formula  functional  remark  ΔE for moving the solute from its most stable bulk Ru site to the segregation site (negative = downhill) [eV]
V diffusion along the (10-12)[1-210] symmetric tilt grain boundary in hcp Ru  PBEsol  the same calculation in r2SCAN missed its lab check  -0.42